First-principles data

Task: estimate the PBEsol ΔSCF on r²SCAN+rVV10 geometries result for a C atom (in C5H7O2; bonded to O and 2 C, and to Ru of the surface) of the adsorbed product of the step Cu(acac)2 → Cu(acac)* + acac* on adsorbate-free Ru (0001) facet (coverage 0.99 per nm²) (remark: not checked against measurements; the product may have lower forms).
Answer: core-level C 1s binding-energy shift (relative to C bonded to 4 H in gaseous CH4, after adding the adsorbate-free surface's work function) 0.38 eV

Task: estimate the HSE06 ΔSCF on r²SCAN+rVV10 geometries result for a C atom (bonded to 2 O and C, and to O of the surface) of intact adsorbed CF3COOH on am-HfO$_2$ with a surface OH concentration of 6.7 per nm² (coverage 0.84 per nm²) (remark: not checked against measurements; one small patch, and a learned potential made the glass; at best metastable, as a reacted form is lower; a bond of the surface opens).
Answer: core-level C 1s binding-energy shift (relative to C bonded to 2 O and C in gaseous CF3COOH) -2.39 eV

Task: estimate the HSE06 ΔSCF on r²SCAN+rVV10 geometries result for a C atom (in C8H21HfN2O2; bonded to 2 H, O and C; one of 2 alike) of the adsorbed product of the step O-Hf(NEtMe)3* + glycol → O-Hf(NEtMe)2(OCH2CH2OH)* + HNEtMe (earlier: Hf(NEtMe)4 binds at O-H and loses NEtMe as HNEtMe) on (101) surface of α-cristobalite SiO$_2$ with a single-silanol density of 4.9 nm⁻² (coverage 0.61 per nm²) (remark: not checked against measurements; the product may have lower forms).
Answer: core-level C 1s binding-energy shift (relative to C bonded to 2 H, O and C in gaseous glycol) 0.08 eV

Q: What does r²SCAN ΔSCF on r²SCAN+rVV10 geometries give for a C atom (bonded to 3 H and O) of intact adsorbed SiMe3(OMe) on clean Si(100)-p(2×2) with buckled dimers (coverage 0.85 per nm²) (remark: not checked against measurements; at best metastable, as a reacted form is lower; less sure, as electrons probably drifted into a level that the hole pulls down)?
A: The core-level C 1s binding-energy shift (relative to C bonded to 3 H and O in gaseous SiMe3(OMe)) is -0.14 eV and the final-state (screening) part of the C 1s shift (relative to C bonded to 3 H and O in gaseous SiMe3(OMe)) is -2.18 eV.